First-principles data

AgGaInLa [F-43m] was studied in MACE-MPA-0 (machine-learned potential), where its aggregate compressional wave velocity VP equals 3.126 km/s, its vt (polycrystal) equals 1.330 km/s and its Debye temperature from elastic wave velocities equals 156.5 K.